Simulation summary

1. Zr₂Ti₂Mg₃Cd [I4mm, tetragonal]: optB88-vdW near-Fermi-level density of states (DOS, window half-width ≈ 0.4 eV) 0.736 states/eV per atom
2. IrCoCuAl₃ [P4mm, tetragonal], cadmium atom occupying an aluminum lattice site (next to 4 Cu and 4 Ir), 1 out of 12: WC near-Fermi-level density of states (DOS, window half-width ≈ 0.4 eV) 0.312 states/eV per atom, DOS spin polarization near EF 1.41 %, total spin magnetic moment of the cell 1.247 μ_B, largest local spin magnetic moment μ_spin 0.370 μ_B
3. rock-salt indium mononitride: DFT (r2SCAN) (remark: doubtful: the average over energy may be far from the value at the Fermi level itself, and can even change the other way) near-Fermi-level density of states (DOS, window half-width ≈ 0.4 eV) 0.008 states/eV per atom
4. Hf₂ZrGa [Pmm2, orthorhombic]: DFT-LDA near-Fermi-level density of states (DOS, window half-width ≈ 0.4 eV) 0.906 states/eV per atom
5. SnSi3Ge2C2 [Cm]: GFN1-xTB (tight binding) near-Fermi-level density of states (DOS, window half-width ≈ 0.4 eV) 0.131 states/eV per atom
6. MoPAs [Cm], neutral Mo-on-As antisite (6-fold site), 36-atom cell: DFT (PBEsol) near-Fermi-level density of states (DOS, window half-width ≈ 0.4 eV) 0.434 states/eV per atom
7. GeSi₇ [R3, rhombohedral], phosphorus atom occupying a silicon lattice site (site 1 of 3), biaxial ε∥ = -1.5% in (0001) ({111} in cubic indices), 1/28 substitution: DFT (PBE) near-Fermi-level density of states (DOS, window half-width ≈ 0.4 eV) 0.185 states/eV per atom
8. NbSi₃C₄ [P3m1, trigonal], neutral lithium interstitial defect, cell size N_atoms = 32: DFT-LDA near-Fermi-level density of states (DOS, window half-width ≈ 0.4 eV) 0.325 states/eV per atom
9. Pt₃TeSe₅ [Cm, monoclinic]: DFT-LDA (remark: doubtful) near-Fermi-level density of states (DOS, window half-width ≈ 0.4 eV) 0.301 states/eV per atom
10. ThAu₂Al₂ [P4/nmm, tetragonal]: DFT-LDA near-Fermi-level density of states (DOS, window half-width ≈ 0.4 eV) 0.450 states/eV per atom
11. RbK₃Bi₈ [P-4m2, tetragonal]: DFT (PBE) (remark: doubtful) near-Fermi-level density of states (DOS, window half-width ≈ 0.4 eV) 0.548 states/eV per atom
12. MnP-type nickel monosilicide [Pnma, orthorhombic], germanium atom occupying a silicon lattice site, Ge doping level: 12.5%: DFT (PBEsol) near-Fermi-level density of states (DOS, window half-width ≈ 0.4 eV) 0.278 states/eV per atom
13. GaAl [R-3m, rhombohedral], silicon atom occupying an aluminum lattice site, 1 out of 16: DFT-LDA (remark: doubtful) near-Fermi-level density of states (DOS, window half-width ≈ 0.4 eV) 0.399 states/eV per atom
14. Fe₂AsCl, 2D slab: DFT (PBE) near-Fermi-level density of states (DOS, window half-width ≈ 0.4 eV) 0.505 states/eV per atom, DOS spin polarization near EF 22.01 %, largest local spin magnetic moment μ_spin 2.348 μ_B
15. Li₂AuGa [F-43m, cubic], lead atom occupying a gallium lattice site, Pb doping level: 25%: DFT-LDA near-Fermi-level density of states (DOS, window half-width ≈ 0.4 eV) 0.265 states/eV per atom
16. Nb₂W₂Al₁₁Zn [Cm, monoclinic], dopants far apart: r2SCAN+SOC near-Fermi-level density of states (DOS, window half-width ≈ 0.4 eV) 0.228 states/eV per atom
17. Ta₂Nb₃N₅ [P-6m2, hexagonal], titanium atom occupying a tantalum lattice site, 1 out of 8: r2SCAN+SOC (remark: doubtful) near-Fermi-level density of states (DOS, window half-width ≈ 0.4 eV) 0.140 states/eV per atom
18. Pd6ZnAl [P4/mmm]: DFT (PBEsol) (remark: doubtful) near-Fermi-level density of states (DOS, window half-width ≈ 0.4 eV) 0.772 states/eV per atom
19. RuCo5Al6 [P4/mmm], Fe substituting for Co (site 1 of 3), 1 in 10: DFT-LDA near-Fermi-level density of states (DOS, window half-width ≈ 0.4 eV) 0.497 states/eV per atom
20. SnGe [P21/m], neutral Ge vacancy (next to 4 Sn), 24-atom cell: PBE+D3 near-Fermi-level density of states (DOS, window half-width ≈ 0.4 eV) 0.259 states/eV per atom
21. GeSi₂C₂Sn [P3m1, trigonal]: DFT (PBEsol) near-Fermi-level density of states (DOS, window half-width ≈ 0.4 eV) 0.120 states/eV per atom
22. GaAl₂As₃ [Immm, orthorhombic], silicon atom occupying an aluminum lattice site, Si doping level: 25%: DFT (PBEsol) near-Fermi-level density of states (DOS, window half-width ≈ 0.4 eV) 0.400 states/eV per atom
23. PtSTe [P3m1, trigonal]: r2SCAN+rVV10 near-Fermi-level density of states (DOS, window half-width ≈ 0.4 eV) 0.236 states/eV per atom
24. ScRu₂ [P6₃/mmc, hexagonal]: vdW-DF-cx near-Fermi-level density of states (DOS, window half-width ≈ 0.4 eV) 1.056 states/eV per atom